Computed values

RbMgCl3 [Pm-3m], +1% biaxial strain in (110), no Poisson relaxation / DFT (PBEsol) / lowest ω_opt(Γ) (< 0 if imaginary) 61.07 cm^-1 / average ε_∞ 2.891 / n_avg (long-wavelength limit, mean over directions) 1.700
SrCu2SiS4 [I-42m], +1.2% equibiaxial strain in (001) / DFT (r2SCAN) / lowest ω_opt(Γ) (< 0 if imaginary) 50.70 cm^-1 / average ε_∞ 6.334 / n_avg (long-wavelength limit, mean over directions) 2.517
ZrTa2C [Cmmm] / DFT (PBEsol) / lowest ω_opt(Γ) (< 0 if imaginary) 110.9 cm^-1
ZrCoZn [Cmcm], +0.8% uniaxial strain along [001] / DFT (r2SCAN) / lowest ω_opt(Γ) (< 0 if imaginary) 134.9 cm^-1
Na2RuClBr5 [I4mm] / DFT (PBEsol) / lowest ω_opt(Γ) (< 0 if imaginary) -49.46 cm^-1
Be4SO3 [Amm2], -1% equibiaxial strain in (001) / DFT (r2SCAN) / lowest ω_opt(Γ) (< 0 if imaginary) 142.8 cm^-1 / average ε_∞ 3.671 / n_avg (long-wavelength limit, mean over directions) 1.916
ZrWCoSi2 [I-4m2], +3% biaxial strain in the (110) plane, other dimensions held / DFT (PBEsol) / lowest ω_opt(Γ) (< 0 if imaginary) 85.21 cm^-1
stannite-type Cu2CdSiTe4 / DFT (r2SCAN) / lowest ω_opt(Γ) (< 0 if imaginary) 44.70 cm^-1 / average lattice thermal conductivity at 300 K 5.202 W/(m K) / lattice thermal conductivity perpendicular to the c axis at 300 K 5.494 W/(m K) / lattice thermal conductivity κ_L along c at 300 K 4.617 W/(m K) / average κ_L at 300 K (isotopically pure) 5.303 W/(m K)
SO2 [P1] / r²SCAN+D3(BJ) / lowest ω_opt(Γ) (< 0 if imaginary) 55.95 cm^-1
Ti2SSeTe2 [P3m1] / rVV10 / lowest ω_opt(Γ) (< 0 if imaginary) 20.35 cm^-1
Rb2CsTcO4 [I-4] / DFT (PBEsol) / lowest ω_opt(Γ) (< 0 if imaginary) 45.64 cm^-1
Ca2Zr3O8 [C2/m] / DFT (PBEsol) / lowest ω_opt(Γ) (< 0 if imaginary) 107.1 cm^-1 / average ε_∞ 4.044 / n_avg (long-wavelength limit, mean over directions) 2.011
In4PSb3 [R3m], -4.5% biaxial strain in the (0001) plane, other dimensions held / DFT (r2SCAN) / lowest ω_opt(Γ) (< 0 if imaginary) 24.13 cm^-1
CuGaI4 [I-4] / hybrid DFT (HSE06) / lowest ω_opt(Γ) (< 0 if imaginary) 31.05 cm^-1
Hg3TeS2 [C2] / DFT (r2SCAN) / lowest ω_opt(Γ) (< 0 if imaginary) 27.26 cm^-1
Au2CdZn3AlGaS8 [P1] / MACE-MPA-0 (machine-learned potential) / lowest ω_opt(Γ) (< 0 if imaginary) 30.33 cm^-1
Bi2O2Se [I4/mmm], +3% biaxial strain in (100), no Poisson relaxation / hybrid DFT (HSE06) / lowest ω_opt(Γ) (< 0 if imaginary) -66.44 cm^-1
CdZn3Hg2S5Se [Cm] / hybrid DFT (HSE06) / lowest ω_opt(Γ) (< 0 if imaginary) 22.63 cm^-1
RbNiAsF6 [P3], with the lattice vectors of RbNiSbF6 / DFT (r2SCAN) / lowest ω_opt(Γ) (< 0 if imaginary) 61.56 cm^-1
CsCdCl3 [P6_3/mmc] / DFT (r2SCAN) / lowest ω_opt(Γ) (< 0 if imaginary) 25.25 cm^-1 / average ε_∞ 2.825 / n_avg (long-wavelength limit, mean over directions) 1.681 / birefringence Δn (n_e − n_o) 0.055
Zr5Co [P4/mmm], [100], [001] shear strain component = +3% / PET-OMat-S (machine-learned potential) / lowest ω_opt(Γ) (< 0 if imaginary) 50.41 cm^-1
LaRu2Si2B [P4/mmm] / hybrid DFT (HSE06) / lowest ω_opt(Γ) (< 0 if imaginary) 121.6 cm^-1
MnCo [Pmma], -0.5% equibiaxial strain in (001) / MEAM (force field) / lowest ω_opt(Γ) (< 0 if imaginary) 125.0 cm^-1
Hg2ZnSeTe2 [Imm2] / DFT (PBEsol) / lowest ω_opt(Γ) (< 0 if imaginary) 18.69 cm^-1